Task: estimate the r²SCAN result for the CdZnTe2(001)/Rh interface.
Answer: areal energy density of the interface 0.768 J/m2

Task: estimate the r2SCAN+rVV10 result for P21 HfZrO4(102) [ferroelectric hafnia (210)] on P-6c2 BaTiSi3O9(11-20).
Answer: shortest distance across the interface 1.61 Å

Task: estimate the r2SCAN+rVV10 result for BiInO3(110) (Pna2_1) on a MgO(100) (Fm-3m) substrate.
Answer: work of separation per unit area 0.578 J/m2, shortest distance across the interface 2.11 Å and potential step due to the interface dipole -0.0799 eV

Q: What does r2SCAN+rVV10 give for InGaAs2(100) (P-4m2) [zincblende (110)] on a Sr2NBr(10-14) (R-3m) substrate, fit 2?
A: The work of separation per unit area is 0.763 J/m2, the shortest distance across the interface is 2.23 Å and the potential step due to the interface dipole is 2.02 eV.